Formula  Symmetry  System  Functional  Remark  V/N [Å³ per atom]
In4BP4As  I-4m2  at 1 GPa  PBEsol  -  22.4
PdPbF6  R-3  -  HSE06  doubtful: it relaxed to a cell whose proportions differ from the given one's by over 8%  18.3